Simulation summary

compound; symmetry; system; functional; result
Li2SiO3; Cmc2_1; ε_biax = -2.4% in the (100) plane; LDA; "hole effective mass (harmonic mean over directions) 2.120 mₑ; strain energy 6.224 meV atom⁻¹; ⟨σ_∥⟩ (tension positive) -4.050 GPa"
CuPt-ordered In0.5Ga0.5As; -; -; optB86b-vdW; atomic volume 26 Å³ per atom